First-principles data

| formula | space group | case | method | remark | shortest Cd-Te bond (at the Cd core) [Å] | longest Cd-Te bond (at the Cd core) [Å] | Cd-Cd bond length (at the Cd core) [Å] |
|---|---|---|---|---|---|---|---|
| CdTe | #216 | interstitial-type Frank partial dislocation, Burgers vector 1/3⟨111⟩, line along ⟨110⟩, fault plane (111), lowest core structure found, dipole array with cores 24 Å apart | r²SCAN | not checked against measurements | 2.79 | 2.97 | 2.66 |